Computed values

ruthenium metal (space group P63/mmc, No. 194), ordered alloy with Ti on 1 of 16 Ru sites, neutral Ru15Ti cell of symmetry P-6m2; r2SCAN (remark: good to about 1 Å³); volume difference from the pure host crystal per titanium atom: 1.8 Å^3